Computed values

At the r2SCAN with HSE06 band edges level, the point defect Cr_Y in YAG (Al5Y3O12) (Ia-3d) (remark: a further charge may be stable; this method missed its lab check) shows a lowest charge state that is stable of -1 e.

According to r2SCAN with HSE06 band edges, the point defect Cu_i in ferroelectric TaLiO3 (R3c) (remark: a lower state may be missing; a further charge may be stable) has a lowest charge state that is stable of 0.00 e.

At the DD-RSH-CAM level, the point defect Fe_i in tetragonal ZrO2 (remark: a lower state may be missing; a further charge may be stable; this method missed its lab check) shows a lowest charge state that is stable of -2 e.

At the HSE06 level, the point defect Co_Al in rhombohedral AlLaO3 (R-3c) (remark: this method missed its lab check) shows a lowest charge state that is stable of -2 e.

According to DD-RSH-CAM, the point defect B_i in cristobalite-like GeSe2 (I-42d) (remark: a lower state may be missing; a further charge may be stable; this method missed its lab check) has a lowest charge state that is stable of -3 e.

At the HSE06 level, the point defect K_Al in ordered In0.75Al0.25As (P-43m) (ordered phase of the alloy) shows a lowest charge state that is stable of -2 e.

According to r2SCAN with HSE06 band edges, the point defect Nb_C in Si2CN4 (Aea2) (remark: the carriers may be the host's own; a charge may not be stable; this method missed its lab check) has a lowest charge state that is stable of -3 e.

At the HSE06 level, the point defect Ni_i in ordered In0.25Al0.75P (P-43m) (ordered phase of the alloy) (remark: a lower state may be missing; this method missed its lab check) shows a lowest charge state that is stable of 0.00 e.

At the HSE06 level, the point defect Mo_i in rhombohedral TiBaO3 (R3m) (remark: a lower state may be missing; a further charge may be stable; this method missed its lab check) shows a lowest charge state that is stable of -1 e.

According to DD-RSH-CAM, the point defect Mn_i in FeSi-type RuSi (remark: a lower state may be missing; this method missed its lab check) has a lowest charge state that is stable of -1 e.

At the DD-RSH-CAM level, the point defect Pd_B in zinc-blende BP shows a lowest charge state that is stable of -1 e.

At the r2SCAN with HSE06 band edges level, Bi on Y's site in rhombohedral YOF (R-3m) (remark: a further charge may be stable) shows a lowest charge state that is stable of 0.00 e.

According to DD-RSH-CAM, the point defect Pt_Al in ordered In0.125Al0.875N (Cm) (atomically ordered alloy, substitution at the 2a Wyckoff site, 4 neighbouring N atoms, average site–N distance 1.91 Å) has a lowest charge state that is stable of -3 e.

At the r2SCAN+rVV10 with HSE06 band edges level, the point defect Fe_i in trigonal Te (remark: a lower state may be missing; a further charge may be stable; this method missed its lab check) shows a lowest charge state that is stable of 0.00 e.

At the DD-RSH-CAM level, the point defect Cu_La in hexagonal La2O3 (P-3m1) (remark: a lower state may be missing; a further charge may be stable; this method missed its lab check) shows a lowest charge state that is stable of -4 e.

At the r2SCAN with HSE06 band edges level, the point defect W_Al in ordered In0.5Al0.5P (P-4m2) shows a lowest charge state that is stable of -1 e.